compound	symmetry	system	method	result
Pd3Au13	C2/m	-	r2SCAN meta-GGA	magnetic moment 0.00 μB per atom
LiFeSi4O10	P2/c	neutral Fe vacancy	r2SCAN+U	change of the net moment by a vacancy -6 μB